Computed values

With LDA, we obtain for the (100) surface of CdHgZn3Se5 (Imm2) (4.1 Å film) an E$_{vac}$ − E$_{CBM}$ of 3.8 eV.
Calculations on the (101) surface of LaRhAsF (P4/nmm) (10.9 Å film) with PBEsol+DMFT yield a maximum long-time d-shell magnetic moment in the paramagnetic phase of 0.069 Bohr magnetons, a max. instantaneous d moment of 1.216 Bohr magnetons and a QP mass enhancement of 1.065.
Calculations on Hg substituting for Zn (site 3 of 6) in Mg2Zn6S5Se3 (P3m1) (1 in 18) with r2SCAN yield a substitution energy of 1.4 eV.
Calculations on InGaAl3As3Sb2 (C222) with PBE0 yield a computed VBM–CBM gap of 2.0 eV.
Calculations on In substituting for Pb in MgPbF6 (R-3) (1 in 4) with PBEsol yield a substitution energy of 0.7 eV.
Calculations on the (110) surface of Sc4TiIn5 (P4/mmm) (4.4 Å film) with PBEsol yield a work function φ of 3.7 eV.
With SCAN+rVV10, we obtain for an In atom occupying a Sn lattice site (InSn) in YScPd$_4$Sn$_2$ (R$\bar{3}$m) (on 1 of 8 sublattice sites) (remark: doubtful: it includes the strain energy of another functional's geometry) a substitution energy of 0.1 eV.
With PBEsol, we obtain for SnSi$_3$C$_2$Ge$_2$ (Fmm2) a volume of 16 Å3/atom.
With PBEsol, we obtain for Nb4SnSe8 (F-43m) a lowest ω$_{opt}$(Γ) (< 0 if imaginary) of -78.64 cm^-1.
With PBEsol, we obtain for a Ni atom occupying an Au lattice site (NiAu) in Pd$_2$AuIn (P4/mmm) (on 1 of 8 sublattice sites) a density of states N(E) averaged over approximately E$_F$ ± 0.4 eV of 0.366 states/eV per atom.
With TM, we obtain for a Zn atom occupying a Mn lattice site (ZnMn) in full-Heusler MnCo$_2$Al (on 1 of 8 sublattice sites) a density of states N(E) averaged over approximately E$_F$ ± 0.4 eV of 0.703 states/eV per atom, a spin polarization around the Fermi energy of 39.20 %, a net spin magnetisation per cell of 29.52 Bohr magnetons and a highest spin magnetic moment among all atomic sites of 2.732 Bohr magnetons.
With PBEsol, we obtain for a Ca atom occupying an Y lattice site (CaY) (5-fold site) in Y$_5$Ir$_3$ (Cc) (on 1 of 20 sublattice sites) a density of states N(E) averaged over approximately E$_F$ ± 0.4 eV of 0.695 states/eV per atom.
Calculations on a CaAuZn$_3$(110) slab (Cmcm) (15.3 Å slab) with LDA (remark: doubtful: it includes the strain energy of another functional's geometry) yield a surface energy per unit area of 1.2 J/m².
Calculations on CoNi$_2$Zn (R$\bar{3}$m) with SevenNet-l3i5 (machine-learned potential) yield a volume of 12 Å3/atom.
With LDA, we obtain for RbInPo (Cmcm) a volume of 39 Å3/atom.
Calculations on a MoNiCu$_2$(110) slab (P4mm) (9.1 Å slab) with MS-PBEl yield a computed VBM–CBM gap of 0.0 eV.